r2SCAN, for the best-conducting or the mean polarisation predicts that MgSb in P6_3/mmc, #194 (remark: above a zero of ε1 at 2.90 eV that is too damped to count) has an energy of the lowest plasmon for the best-conducting or the mean polarisation of 14.44 eV.